YAlO3 (R32), Ge substituting for Al, 1 in 8 by PBE+U => net spin moment of the cell 0.999 μB, largest spin moment on one atom 0.310 μB
tetragonal hafnia (HfO2) (P42/nmc, no. 137), neutral v_Hf center, +1% biaxial strain in the (001) plane, 24-atom supercell by DFT (PBE) => net spin moment of the cell 4 μB
monoclinic Mg2GeSiN4 (Pc, no. 7), O_N center (site 4 of 4), substitution level 1/16 by r2SCAN meta-GGA => net spin moment of the cell 0.998 μB, largest spin moment on one atom 0.303 μB
rhombohedral GaAl3O6 (R3, no. 146), Sn_Al center (site 1 of 3), substitution level 1/12 by DFT (PBEsol) => net spin moment of the cell 0.924 μB, largest spin moment on one atom 0.311 μB